{"compound": "MgNa₂Cl₄(100) slab", "space_group": "Pbam, No. 55", "system": "13.7 Å film", "method": "PBEsol+D3", "electron affinity [eV]": 2.36}